Computed values

Cl diffusion along the Σ13 (320)[001] symmetric tilt grain boundary in fcc Cu
functional: DFT-PBEsol
remark: the same calculation in r2SCAN missed its lab check
ΔE_seg (reference: most stable solute site in bulk Cu, negative = segregation favored): -1.11 eV